Simulation summary

Ba2PtCu (R3m), -0.75% biaxial strain in the (0001) plane by HSE06 -> theoretical band-gap energy 0.00 eV
CB4Cl6O (R3m), at 0.5 GPa by HSE06+D3 -> theoretical band-gap energy 5.37 eV
TiWPt2Al4 (Pmm2), -3% biaxial strain in the (001) plane by PBEsol+DMFT -> theoretical band-gap energy 0.00 eV
Ca4ZnO5 (I4), +1.5% biaxial strain in the (001) plane, other dimensions held by HSE06 -> theoretical band-gap energy 4.57 eV
CaPd2SiP (I4mm), +1% uniaxial strain along [100] by HSE06 -> theoretical band-gap energy 0.00 eV
Co2SiGe (Cm), +0.8% uniaxial strain along [001] by PBEsol -> theoretical band-gap energy 0.00 eV
BiSbO2Se (Cmmm) by B3PW91 -> theoretical band-gap energy 1.00 eV
In2Al4N3Sb3 (Cm), on the lattice of In2Al4N3As3 by HSE06 -> theoretical band-gap energy 0.00 eV
Rb2TeSeS4 (P1), +2.4% uniaxial strain along [001], other dimensions held by HSE06 -> theoretical band-gap energy 1.96 eV
InGa6P4As3 (R3m) by HLE17 -> theoretical band-gap energy 1.00 eV
Hf2SnSSe5 (P3m1) by r2SCAN+D3(BJ) -> theoretical band-gap energy 0.74 eV
C14H22CuN4 (P-1), at 1 GPa by HSE06+D3(BJ) (remark: doubtful: the cell isn't fully relaxed) -> theoretical band-gap energy 3.23 eV
RbFeO6I (P312), at 20 GPa by AM05+U -> theoretical band-gap energy 0.00 eV
C5H6N2O5 (P-1) by r2SCAN0 -> theoretical band-gap energy 4.65 eV
CaBeSe2 (I-42d) by HSE06 -> theoretical band-gap energy 3.27 eV
In7GaP5Sb3 (R3m), on the lattice of In7GaAs5Sb3 by HSE06 -> theoretical band-gap energy 0.00 eV
AgGaSe2 (Fdd2) by HSEsol -> theoretical band-gap energy 1.23 eV [expt.: AgGaSe2 (chalcopyrite, I-42d): band gap = 1.8 eV (298 K)]
LaCrO4 (I41/a), spins alternating (001) planes by HSE06 -> theoretical band-gap energy 2.11 eV
ScNi2Ga (Cmcm) by PBEsol+DMFT -> theoretical band-gap energy 0.00 eV
Pb4SrTe5 (R-3m), +1.6% biaxial strain in the (0001) plane, other dimensions held by HSE06 -> theoretical band-gap energy 1.50 eV
CdGaSbS (R3m), -1.5% biaxial strain in the (11-20) plane by PBEsol (remark: doubtful: the gap is so narrow that the bands may be crossed or inverted) -> theoretical band-gap energy 0.05 eV
Fe4NiGa2 (R-3m) by PBEsol -> theoretical band-gap energy 0.00 eV
Mn2CdGa (P4/mmm) by r²SCAN -> theoretical band-gap energy 0.00 eV
ZrFeCo4 (F-43m), -3.6% biaxial strain in the (001) plane by HSE06 -> theoretical band-gap energy 0.00 eV
CdZn2BiSb (P-3m1), -1.5% biaxial strain in the (0001) plane by HSE06 -> theoretical band-gap energy 0.00 eV
AlSiO3 (P-31m), -2% uniaxial strain along [1-100] by HSE06 -> theoretical band-gap energy 6.80 eV
Au4AgGa (Cmmm) by HSE06 -> theoretical band-gap energy 0.00 eV
Cu3Au-type PdCu3, +2% uniaxial strain along [001] by HSE06 -> theoretical band-gap energy 0.00 eV [expt.: unstrained PdCu3 (Fm-3m): band gap = 0 eV (a metal, no gap)]
CuInSe2 (Ima2), Ima2 order by r²SCAN -> theoretical band-gap energy 0.00 eV [expt.: CuInSe2 (chalcopyrite, I-42d): band gap = 1.02 eV (300 K)]
NiB4 (R-3m) by r²SCAN -> theoretical band-gap energy 0.00 eV
Gd2NBi (P4/nmm) by HSE06 -> theoretical band-gap energy 0.00 eV
In4Al2P3Sb2As (R3), -1.5% biaxial strain in the (10-10) plane by PBEsol -> theoretical band-gap energy 0.00 eV